Relaxed structures from a DFT study of these cases:
- C on Ga's site with added H near the interface of Al2O3 on cation-terminated In0.5Ga0.5As(001)
- C on Ga's site near the interface of Al2O3 on cation-terminated In0.5Ga0.5As(001)

They can include metastable forms and reference structures, such as a clean host or a free molecule. Learned potentials proposed many of the starting structures, and made any amorphous part.

A periodic cell (Al58As48CGa27H2In28O98, charge +1), relaxed in HSE06:
262
Lattice="11.849 0 0 0 11.7451 0 0.4268 0.5867 31.418" pbc="T T T"
In 6.51 5.633 0.031
In 0.489 0.108 0.066
Ga 9.09 3.133 0.088
O 7.891 10.594 0.119
Ga 2.663 3.299 0.237
In 11.424 6.604 0.273
In 6.159 0.047 0.469
Ga 2.922 9.164 0.844
Ga 8.977 9.27 0.841
As 4.41 4.708 1.54
As 7.673 1.794 1.682
As 10.281 4.693 1.666
As 1.703 1.653 1.836
As 1.561 7.457 1.832
As 7.552 7.45 1.762
As 10.576 10.755 1.891
As 4.457 10.599 2.018
In 0.071 3.197 3.133
In 5.957 3.248 3.103
Ga 9.06 0.344 3.246
Ga 3.129 6.064 3.2
Ga 8.914 6.054 3.255
In 6.026 8.938 3.307
In 0.106 9.094 3.333
Ga 3.041 0.324 3.402
As 4.501 1.767 4.74
As 1.72 4.6 4.653
As 7.558 4.606 4.722
As 10.337 7.54 4.702
As 7.679 10.498 4.651
As 10.363 1.809 4.75
As 4.38 7.554 4.763
As 1.72 10.518 4.812
In 6.092 0.219 6.14
In 0.129 6.081 6.135
In 0.088 0.271 6.202
Ga 3.073 3.179 6.184
Ga 8.966 3.203 6.213
In 6.022 6.105 6.21
Ga 3.067 9.047 6.247
Ga 8.996 9.026 6.172
As 4.494 10.52 7.648
As 1.717 1.712 7.686
As 7.644 1.687 7.672
As 4.44 4.619 7.677
As 10.367 4.658 7.672
As 1.688 7.545 7.659
As 7.636 7.567 7.694
As 10.347 10.504 7.655
Ga 3.132 0.234 9.109
Ga 9.007 0.225 9.143
In 6.057 3.162 9.135
In 11.923 3.152 9.144
Ga 3.069 6.085 9.106
In 11.913 8.995 9.104
In 6.043 9.05 9.149
Ga 9.012 6.094 9.182
As 1.735 10.449 10.491
As 4.512 1.681 10.631
As 1.68 4.648 10.577
As 4.468 7.514 10.577
As 7.632 10.525 10.643
As 10.367 1.654 10.661
As 7.67 4.564 10.673
As 10.368 7.572 10.694
Ga 3.087 3.189 11.97
Ga 3.031 8.954 11.958
In 0.22 11.909 11.992
In 11.965 6.049 12.137
In 6.11 6.121 12.079
Ga 8.951 9.057 12.124
In 6.097 0.234 12.179
Ga 9.016 3.08 12.212
As 1.759 1.713 13.416
As 4.379 10.425 13.376
As 4.423 4.669 13.45
As 10.386 4.557 13.637
As 1.693 7.579 13.566
As 7.668 7.565 13.65
As 10.451 10.551 13.554
As 7.59 1.686 13.877
Ga 3.097 11.94 14.784
Ga 3.07 6.064 14.93
In 5.974 9.125 14.92
In 11.73 2.711 14.955
In 11.814 8.9 15.035
In 5.883 3.279 15.052
Ga 9.008 5.993 15.109
As 10.253 0.338 15.529
C 8.36 0.871 15.583
As 1.722 4.389 16.236
As 1.577 10.636 16.227
As 4.501 1.445 16.337
As 7.445 10.931 16.275
As 4.474 7.55 16.452
As 7.65 4.499 16.58
As 10.375 7.414 16.682
Ga 8.603 2.131 17.298
H 10.14 2.395 17.546
Ga 2.83 9.011 17.535
Ga 8.835 9.24 17.478
Ga 3.091 2.861 17.639
In 6.472 6.481 17.796
In 0.616 5.946 17.932
O 1.49 7.854 18.217
In 5.989 0.341 18.298
O 7.372 8.289 18.274
O 1.675 2.062 18.64
In 1.288 11.742 18.567
O 7.795 1.395 18.831
O 4.347 3.362 18.928
O 2.839 10.209 19.04
O 8.769 10.207 19.131
O 3.423 6.06 19.511
O 4.299 0.729 19.631
O 0.718 4.71 19.691
Al 7.241 9.338 19.722
O 5.731 10.271 19.693
Al 4.621 4.867 19.769
O 6.11 5.872 19.774
Al 0.973 8.405 19.77
O 11.338 9.304 19.823
Al 1.172 3.017 20.042
Al 10.204 10.721 20.146
O 11.782 11.718 20.091
Al 4.071 10.806 20.197
Al 4.409 2.296 20.579
O 11.898 7.123 20.646
Al 8.055 1.505 20.661
O 6.32 2.234 20.837
O 11.504 2.556 20.785
O 2.347 8.382 20.892
Al 3.18 6.858 20.996
O 9.635 0.559 21.053
O 2.621 3.009 21.069
Al 0.513 5.565 21.219
O 7.234 8.242 21.151
Al 6.247 6.739 21.348
O 8.618 3.146 21.384
O 4.807 4.056 21.354
Al 10.917 8.464 21.456
O 9.55 9.699 21.501
Al 11.472 0.914 21.675
O 3.247 10.666 21.827
Al 10.329 3.332 21.897
Al 6.771 3.713 21.854
O 7.4 11.959 21.859
O 2.171 5.703 21.951
O 4.615 6.982 21.987
O 4.359 1.251 22.17
O 10.977 4.978 22.165
O 6.991 5.462 22.324
O 1.309 0.985 22.396
Al 3.103 4.134 22.427
Al 2.183 9.304 22.435
O 9.851 7.458 22.48
Al 8.437 8.623 22.523
O 0.36 9.15 22.497
Al 6.051 1.118 22.576
Al 9.018 11.49 22.766
Al 2.929 12.164 22.835
O 10.894 11.498 23.04
O 11.049 2.359 23.203
O 6.605 2.718 23.299
Al 10.306 6.072 23.462
O 1.629 3.808 23.59
O 2.884 8.13 23.596
O 4.188 4.804 23.679
O 8.52 10.007 23.701
Al 1.098 2.116 23.794
Al 3.821 6.602 23.812
O 7.578 7.714 23.83
Al 11.854 10.298 23.833
O 8.885 1.188 23.901
Al 7.338 5.995 24.013
O 1.829 10.372 24.059
O 8.996 5.195 24.211
O 6.224 0.488 24.344
O 2.84 1.351 24.36
O 11.773 6.403 24.409
Al 7.389 1.799 24.559
Al 1.203 5.152 24.726
O 5.267 6.834 24.772
Al 10.34 1.699 24.874
Al 2.419 9.003 25.073
Al 8.171 8.965 25.118
O 12.12 1.486 25.21
Al 5.065 4.739 25.241
O 6.834 4.822 25.221
O 2.651 5.978 25.242
O 11.043 9.588 25.219
O 6.363 9.575 25.414
O 9.48 7.59 25.538
Al 8.57 4.164 25.702
Al 11.416 7.807 25.696
O 10.271 3.384 25.761
Al 6.11 11.271 25.84
Al 3.732 1.524 25.889
Al 5.406 8.189 25.922
O 7.869 2.541 26.023
O 4.648 3.094 25.953
O 1.261 8.342 26.189
O 3.736 8.798 26.197
O 9.771 0.525 26.252
O 1.053 4.341 26.297
O 4.613 11.863 26.52
O 8.618 9.723 26.696
Al 10.304 10.536 26.691
Al 0.765 1.08 26.822
O 4.547 5.402 26.913
Al 2.641 5.137 27.017
O 11.156 6.599 27.036
Al 9.39 6.681 27.048
O 12.112 11.209 27.046
O 2.417 1.52 27.113
Al 11.441 3.69 27.081
O 6.6 7.5 27.089
O 8.744 5.07 27.241
O 6.976 12.083 27.201
Al 8.489 1.312 27.354
Al 2.621 8.132 27.579
Al 4.872 3.703 27.724
O 11.573 2.093 27.855
O 1.939 6.49 27.968
Al 7.66 8.863 28.04
Al 5.621 6.362 28.13
O 3.119 3.84 28.199
O 10.854 9.473 28.196
Al 12.129 6.232 28.432
O 4.194 7.606 28.377
Al 5.449 12.155 28.352
O 4.928 2.13 28.453
O 8.785 2.699 28.505
O 6.283 4.647 28.462
O 8.888 7.486 28.466
O 6.099 9.727 28.462
Al 0.392 10.439 28.596
Al 3.101 1.983 28.749
Al 8.02 4.247 28.713
O 11.776 4.518 28.674
O 1.988 9.562 28.666
O 9.264 12.087 28.812
O 3.746 11.928 29.131
Al 10.612 1.407 29.221
Al 5.215 8.584 29.426
Al 10.023 8.495 29.45
O 8.483 9.535 29.505
O 11.467 7.203 29.675
Al 3.054 10.501 29.748
O 11.787 11.782 29.713
O 6.176 7.119 29.763
Al 8.096 11.187 29.773
O 6.546 12.067 29.835
O 1.734 2.144 29.908
Al 0.649 3.547 30.01
O 8.317 4.752 30.442
O 10.895 2.69 30.547
O 4.19 9.393 30.573
H 4.139 3.255 30.679
O 1.496 4.642 31.076
O 10.459 8.796 31.183
O 2.169 10.794 31.237

A periodic cell (Al58As48CGa27H2In28O98, charge +1), relaxed in HSE06:
262
Lattice="11.849 0 0 0 11.7451 0 0.4268 0.5867 31.418" pbc="T T T"
In 6.506 5.637 0.025
In 0.508 0.098 0.076
Ga 9.085 3.126 0.076
O 7.886 10.58 0.126
Ga 2.668 3.3 0.24
In 11.416 6.607 0.27
In 6.155 0.039 0.471
Ga 2.934 9.15 0.846
Ga 8.976 9.264 0.85
As 4.41 4.714 1.545
As 7.671 1.79 1.676
As 10.278 4.691 1.66
As 1.707 1.657 1.843
As 7.548 7.449 1.768
As 1.558 7.455 1.833
As 10.573 10.756 1.895
As 4.456 10.597 2.022
In 0.074 3.21 3.131
In 5.962 3.248 3.099
Ga 9.055 0.349 3.249
Ga 3.126 6.069 3.205
Ga 8.916 6.053 3.253
In 6.028 8.941 3.313
In 0.11 9.1 3.333
Ga 3.043 0.327 3.405
As 4.504 1.773 4.741
As 10.361 1.823 4.746
As 1.716 4.613 4.665
As 7.561 4.608 4.72
As 10.336 7.548 4.699
As 7.666 10.511 4.665
As 4.373 7.567 4.768
As 1.719 10.527 4.814
In 0.13 6.108 6.146
In 6.067 0.219 6.165
In 0.093 0.295 6.193
Ga 3.084 3.191 6.183
Ga 8.971 3.216 6.217
In 6.021 6.11 6.198
Ga 8.996 9.037 6.167
Ga 3.063 9.062 6.256
As 10.36 10.519 7.635
As 1.732 1.724 7.682
As 7.636 1.701 7.667
As 4.44 4.641 7.679
As 10.371 4.68 7.679
As 1.688 7.574 7.682
As 7.629 7.574 7.681
As 4.454 10.532 7.692
Ga 9.01 0.23 9.11
In 0.128 3.201 9.127
In 6.052 3.177 9.131
Ga 3.076 6.11 9.12
In 6.022 9.033 9.142
In 11.932 9.056 9.122
Ga 3.086 0.251 9.17
Ga 9.012 6.127 9.179
As 4.499 1.715 10.646
As 10.399 1.686 10.583
As 1.71 4.683 10.611
As 4.451 7.531 10.619
As 1.654 10.524 10.622
As 7.637 10.511 10.584
As 7.663 4.591 10.658
As 10.367 7.63 10.673
Ga 3.107 3.22 12.03
Ga 3.021 8.999 12.002
In 6.132 0.243 12.101
In 11.937 0.262 12.137
Ga 9.085 3.11 12.109
In 6.079 6.09 12.106
In 11.98 6.141 12.105
Ga 8.943 9.09 12.122
As 4.439 10.46 13.378
As 1.721 1.798 13.497
As 4.511 4.581 13.563
As 10.403 4.631 13.562
As 7.682 7.542 13.604
As 1.659 7.653 13.602
As 7.869 1.526 13.721
As 10.175 10.688 13.695
Ga 3.117 11.972 14.744
In 6.12 9.191 14.896
C 9.034 11.955 14.858
Ga 3.09 6.096 14.952
In 6.103 3.093 15.097
In 11.911 3.123 15.058
Ga 9.072 6.051 15.088
In 11.769 9.039 15.116
As 7.749 10.956 16.101
As 10.184 1.311 16.198
As 1.641 10.69 16.211
As 4.514 1.432 16.365
As 4.563 7.601 16.354
As 1.744 4.655 16.467
As 7.709 4.542 16.584
As 10.412 7.428 16.709
Ga 2.938 9.04 17.42
Ga 8.833 9.186 17.437
Ga 3.055 2.894 17.64
In 6.453 6.483 17.788
Ga 8.876 2.632 17.851
In 0.416 0.446 17.98
O 1.551 8.002 18.143
O 7.356 8.291 18.248
In 6.043 0.483 18.34
In 0.559 6.175 18.304
O 1.558 2.126 18.55
H 10.02 3.271 18.697
O 7.832 1.474 18.923
O 4.327 3.346 18.931
O 2.847 10.016 19.08
O 8.775 10.204 19.067
O 3.362 6.031 19.504
O 4.291 0.739 19.615
Al 1.381 8.976 19.586
O 5.77 10.349 19.594
Al 7.25 9.344 19.692
O 0.723 4.63 19.761
Al 4.58 4.856 19.771
O 6.066 5.866 19.756
O 11.55 9.381 19.833
O 11.623 11.82 19.889
Al 1.148 2.959 20.063
Al 10.206 10.664 20.109
Al 4.045 10.819 20.138
O 11.834 6.984 20.444
Al 4.374 2.276 20.596
Al 8.031 1.493 20.752
O 11.477 2.521 20.828
O 6.288 2.224 20.873
O 2.305 8.333 20.942
Al 3.117 6.818 20.997
O 9.585 0.499 21.108
O 2.608 2.949 21.071
O 7.211 8.234 21.116
Al 0.471 5.532 21.242
Al 6.219 6.734 21.335
Al 11.04 8.358 21.316
O 9.605 9.528 21.348
O 4.766 4.043 21.356
O 8.595 3.12 21.458
Al 11.434 0.867 21.628
O 3.222 10.637 21.785
Al 10.314 3.305 21.949
Al 6.728 3.703 21.89
O 7.361 11.951 21.914
O 2.135 5.671 21.981
O 4.577 6.939 21.965
O 4.326 1.219 22.18
O 10.973 4.932 22.225
O 6.952 5.453 22.323
O 1.268 0.937 22.373
Al 3.075 4.099 22.431
O 9.926 7.406 22.441
Al 8.518 8.561 22.448
O 0.37 9.057 22.505
Al 2.187 9.261 22.458
Al 6.005 1.1 22.618
Al 9.003 11.51 22.797
Al 2.89 12.117 22.818
O 10.89 11.433 22.986
O 11.026 2.326 23.247
O 6.561 2.703 23.334
Al 10.293 6.059 23.489
O 1.623 3.756 23.597
O 2.912 8.109 23.615
O 8.579 9.965 23.621
O 4.18 4.765 23.681
Al 1.058 2.069 23.784
Al 3.832 6.57 23.802
O 7.624 7.698 23.78
Al 11.833 10.229 23.795
O 8.872 1.169 23.944
Al 7.286 6 24.02
O 1.821 10.338 24.042
O 8.964 5.189 24.223
O 6.204 0.474 24.375
O 2.811 1.29 24.356
O 11.775 6.373 24.429
Al 7.367 1.787 24.586
Al 1.203 5.12 24.719
O 5.313 6.828 24.715
Al 10.327 1.702 24.916
Al 8.201 8.95 25.06
Al 2.428 8.985 25.078
O 12.106 1.467 25.227
Al 5.054 4.656 25.232
O 6.812 4.792 25.219
O 2.653 5.95 25.233
O 11.049 9.568 25.219
O 6.385 9.559 25.377
O 9.494 7.569 25.518
Al 8.551 4.161 25.707
Al 11.428 7.782 25.691
O 10.26 3.381 25.787
Al 3.715 1.471 25.881
Al 5.424 8.174 25.882
Al 6.113 11.24 25.861
O 7.864 2.533 26.039
O 4.639 3.038 25.956
O 1.271 8.327 26.194
O 3.753 8.766 26.194
O 9.77 0.517 26.282
O 1.054 4.321 26.3
O 4.608 11.824 26.535
O 8.622 9.709 26.658
Al 10.31 10.52 26.683
Al 0.763 1.061 26.83
O 4.545 5.37 26.886
Al 2.638 5.117 27.009
O 11.153 6.589 27.043
Al 9.389 6.674 27.036
O 12.117 11.189 27.05
O 2.416 1.493 27.118
Al 11.445 3.677 27.092
O 6.59 7.484 27.071
O 8.72 5.074 27.242
O 6.978 12.067 27.214
Al 8.482 1.312 27.379
Al 2.628 8.107 27.579
Al 4.866 3.679 27.727
O 11.577 2.078 27.868
O 1.938 6.468 27.965
Al 7.655 8.861 28.009
Al 5.611 6.348 28.114
O 3.117 3.821 28.196
O 10.846 9.466 28.196
Al 12.128 6.222 28.436
O 8.881 7.489 28.446
O 4.188 7.574 28.387
O 6.081 9.716 28.426
Al 5.442 12.131 28.358
O 4.928 2.111 28.465
O 8.745 2.703 28.516
O 6.262 4.639 28.468
Al 0.398 10.414 28.595
Al 8.001 4.252 28.715
O 11.776 4.508 28.682
O 1.992 9.538 28.669
Al 3.1 1.962 28.751
O 9.267 12.097 28.843
O 3.739 11.912 29.139
Al 10.643 1.375 29.241
Al 10.008 8.491 29.442
Al 5.217 8.572 29.412
O 8.467 9.535 29.482
O 6.189 7.116 29.748
O 11.463 7.2 29.673
O 11.806 11.756 29.722
Al 3.054 10.481 29.751
Al 8.096 11.183 29.781
O 6.536 12.04 29.843
O 1.737 2.132 29.915
Al 0.653 3.538 30.016
O 8.311 4.759 30.444
O 10.9 2.677 30.551
O 4.2 9.379 30.57
H 4.147 3.257 30.686
O 1.499 4.635 31.079
O 10.442 8.791 31.176
O 2.175 10.775 31.243

A periodic cell (Al58As48CGa27H2In28O98, net moment 1 μB), relaxed in HSE06:
262
Lattice="11.849 0 0 0 11.7451 0 0.4268 0.5867 31.418" pbc="T T T"
In 6.504 5.621 0.036
In 0.475 0.104 0.067
Ga 9.082 3.123 0.088
O 7.87 10.579 0.111
Ga 2.654 3.291 0.24
In 11.409 6.594 0.27
In 6.139 0.035 0.459
Ga 2.911 9.16 0.845
Ga 8.957 9.257 0.835
As 4.391 4.702 1.534
As 7.65 1.783 1.67
As 10.262 4.686 1.664
As 1.678 1.65 1.835
As 7.531 7.443 1.762
As 1.542 7.453 1.823
As 10.551 10.742 1.885
As 4.439 10.597 2.019
In 0.042 3.187 3.141
In 5.928 3.231 3.099
Ga 9.026 0.324 3.239
Ga 3.1 6.054 3.196
Ga 8.888 6.043 3.257
In 6.001 8.927 3.309
In 0.077 9.08 3.331
Ga 3.008 0.314 3.402
As 4.463 1.759 4.737
As 10.322 1.79 4.735
As 1.689 4.597 4.652
As 7.524 4.592 4.709
As 10.306 7.529 4.7
As 7.641 10.492 4.655
As 4.345 7.546 4.752
As 1.683 10.51 4.806
In 0.091 6.07 6.145
In 6.033 0.199 6.151
In 11.892 0.257 6.2
Ga 3.034 3.17 6.19
Ga 8.919 3.175 6.2
In 5.981 6.088 6.2
Ga 3.029 9.036 6.244
Ga 8.959 9.014 6.175
As 10.326 4.613 7.643
As 1.666 1.704 7.676
As 7.582 1.679 7.665
As 4.401 4.612 7.676
As 1.651 7.544 7.656
As 7.59 7.546 7.674
As 4.426 10.509 7.659
As 10.302 10.499 7.651
Ga 3.045 0.222 9.131
Ga 8.932 0.209 9.142
Ga 8.97 6.046 9.139
Ga 3.028 6.08 9.108
In 6.002 9.038 9.138
In 11.887 9.008 9.108
In 5.998 3.144 9.154
In 11.871 3.127 9.157
As 4.431 1.668 10.636
As 1.637 4.633 10.567
As 4.416 7.52 10.572
As 10.331 7.509 10.596
As 1.627 10.497 10.553
As 7.609 10.467 10.623
As 10.317 1.617 10.655
As 7.634 4.544 10.668
Ga 2.965 8.975 11.947
Ga 2.983 3.153 12.003
In 6.062 6.103 12.059
In 11.932 6.077 12.096
Ga 9.056 9.025 12.082
In 11.821 11.785 12.146
In 6.043 11.932 12.122
Ga 9.008 3.061 12.208
As 1.583 1.708 13.443
As 4.347 4.681 13.425
As 4.307 10.448 13.371
As 10.363 4.596 13.611
As 1.621 7.631 13.552
As 7.643 7.555 13.572
As 10.076 10.569 13.646
As 7.498 1.638 13.825
In 5.983 9.144 14.841
Ga 3.01 11.984 14.776
Ga 3.112 6.208 14.902
In 11.679 9.015 14.933
In 5.826 3.291 15.014
In 12.003 3.183 15.073
Ga 8.961 6.024 15.074
C 7.875 0.9 15.592
As 1.525 10.641 16.198
As 7.4 10.889 16.241
As 4.458 1.461 16.315
As 1.91 4.656 16.365
As 4.504 7.639 16.414
As 7.617 4.496 16.538
As 10.364 7.432 16.644
Ga 8.423 2.047 17.16
As 10.829 2.057 17.158
Ga 2.811 9.055 17.483
Ga 8.818 9.209 17.495
Ga 3.138 2.914 17.648
In 6.439 6.481 17.771
In 0.553 6.074 18.031
H 11.047 3.216 18.098
O 1.519 7.896 18.198
In 0.771 12.077 18.247
O 7.349 8.28 18.272
In 5.932 12.042 18.277
O 1.751 2.151 18.667
O 7.762 1.371 18.799
O 4.407 3.357 18.946
O 2.67 10.051 19.108
O 8.746 10.2 19.136
O 3.464 6.055 19.531
O 4.281 0.696 19.629
O 0.742 4.736 19.715
Al 1.188 8.693 19.713
Al 7.191 9.339 19.708
O 5.644 10.217 19.662
Al 4.663 4.866 19.785
O 6.143 5.88 19.77
O 11.391 9.345 19.784
Al 1.215 3.06 20.072
Al 10.21 10.716 20.135
Al 3.951 10.769 20.148
O 11.767 11.737 20.078
Al 8.056 1.498 20.63
Al 4.423 2.281 20.565
O 12.017 7.188 20.573
O 6.334 2.221 20.831
O 11.531 2.566 20.78
O 9.63 0.565 21.048
Al 3.214 6.86 21.009
O 2.418 8.384 20.971
O 2.659 3.028 21.092
O 7.253 8.254 21.144
Al 0.555 5.637 21.21
Al 6.276 6.746 21.347
O 8.636 3.148 21.357
O 4.853 4.058 21.367
Al 10.998 8.462 21.383
O 9.605 9.69 21.485
Al 11.483 0.918 21.649
Al 6.784 3.712 21.838
O 3.226 10.693 21.835
O 7.406 11.946 21.845
Al 10.351 3.353 21.878
O 2.207 5.716 21.98
O 4.651 6.975 22.009
O 11.017 5.001 22.139
O 4.375 1.276 22.167
O 7.031 5.461 22.309
O 1.31 1.007 22.392
Al 3.135 4.143 22.443
O 9.91 7.459 22.436
Al 8.494 8.621 22.49
O 0.389 9.168 22.486
Al 2.212 9.315 22.479
Al 6.067 1.119 22.555
Al 9.029 11.498 22.748
Al 2.938 0.457 22.808
O 10.906 11.516 23.036
O 11.053 2.39 23.205
O 6.628 2.719 23.286
Al 10.343 6.082 23.435
O 1.65 3.815 23.6
O 2.918 8.148 23.641
O 4.213 4.813 23.692
O 8.545 10.005 23.679
Al 1.097 2.13 23.787
Al 3.843 6.613 23.812
O 7.617 7.709 23.801
Al 11.857 10.3 23.82
O 8.894 1.186 23.895
Al 7.393 5.989 23.988
O 1.822 10.369 24.093
O 9.04 5.193 24.196
O 6.235 0.49 24.333
O 2.85 1.363 24.35
O 11.794 6.412 24.408
Al 7.399 1.801 24.547
Al 1.22 5.158 24.726
O 5.274 6.84 24.793
Al 10.35 1.7 24.858
Al 2.426 9.017 25.105
Al 8.184 8.965 25.093
O 12.127 1.49 25.204
Al 5.093 4.765 25.246
O 6.866 4.837 25.207
O 11.051 9.586 25.212
O 2.665 5.977 25.255
O 6.371 9.574 25.402
O 9.489 7.59 25.533
Al 8.59 4.164 25.692
Al 11.428 7.808 25.694
O 10.279 3.379 25.763
Al 6.118 11.274 25.825
Al 3.743 1.537 25.875
Al 5.409 8.198 25.931
O 7.877 2.543 26.014
O 4.669 3.106 25.95
O 9.78 0.525 26.247
O 1.267 8.34 26.211
O 3.744 8.811 26.231
O 1.058 4.346 26.299
O 4.622 11.871 26.509
O 8.623 9.723 26.68
Al 10.31 10.534 26.678
Al 0.775 1.079 26.812
O 4.562 5.406 26.922
Al 2.651 5.14 27.014
O 11.163 6.597 27.033
Al 9.399 6.681 27.04
O 12.122 11.209 27.043
O 2.427 1.526 27.101
Al 11.449 3.686 27.077
O 6.6 7.506 27.098
O 8.753 5.069 27.235
O 6.983 12.082 27.192
Al 8.495 1.313 27.342
Al 2.626 8.127 27.598
Al 4.881 3.705 27.721
O 11.582 2.088 27.852
O 1.946 6.483 27.979
Al 7.663 8.865 28.026
Al 5.626 6.364 28.14
O 3.128 3.841 28.194
O 10.856 9.473 28.189
Al 5.45 12.155 28.338
O 4.933 2.131 28.448
Al 12.133 6.227 28.43
O 4.195 7.598 28.4
O 8.793 2.699 28.495
O 6.292 4.647 28.465
O 8.891 7.486 28.456
O 6.1 9.728 28.458
Al 0.395 10.437 28.592
Al 3.104 1.985 28.742
Al 8.03 4.247 28.707
O 11.773 4.515 28.672
O 1.989 9.56 28.676
O 9.263 12.088 28.808
O 3.747 11.928 29.12
Al 10.614 1.404 29.213
Al 10.023 8.494 29.441
Al 5.222 8.587 29.432
O 8.485 9.538 29.489
O 11.469 7.204 29.668
Al 3.058 10.505 29.75
O 11.783 11.777 29.71
O 6.185 7.122 29.769
Al 8.091 11.187 29.763
O 6.541 12.067 29.823
O 1.733 2.14 29.897
Al 0.646 3.54 30.007
O 8.319 4.747 30.437
O 10.893 2.683 30.543
O 4.196 9.4 30.575
H 4.126 3.233 30.684
O 1.491 4.636 31.071
O 10.441 8.783 31.177
O 2.168 10.798 31.234
